DFT results

Compound & Space group & Theory & K$_0$ [GPa] \\
\hline
Al1 Y1 & No. 221 & vdW-DF-cx & 66 \\